beta-Si₃N₄, pair made of a substitutional C impurity at the Si site and a substitutional Mg impurity at the Si site, charge -2, atom: N with 1 C at 1.32 Å, 1 Si at 1.72 Å and 1 Mg at 2.02 Å, 1.3 Å from the defect by r²SCAN ΔSCF (remark: such values missed their lab check) -> N 1s BE shift referenced to the same crystallographic site in the pristine host -1.06 eV, N 1s core-level binding energy shift relative to the average over N sites in the perfect crystal -0.96 eV, N 1s BE shift due to initial-state effects, relative to the same lattice site in the pristine bulk -0.98 eV, ΔE_B(N 1s) due to final-state effects (vs. the same site in the pristine host) -0.08 eV
α-cristobalite SiO2(101) with 4.9 single silanols per nm², N atom (in C12H34N4Zr; bonded to H, 2 C and Zr; donating an H bond to O) of reacted Zr(NEtMe)4 (turned into C12H34N4Zr (with H2 from the slab, on O)), coverage 0.61 per nm² by HSE06 ΔSCF on r²SCAN+rVV10 geometries (remark: not checked against measurements; other products may be lower) -> N 1s CLS vs. N bonded to 2 C and Zr in gaseous tetrakis(ethylmethylamido)zirconium(IV) 2.34 eV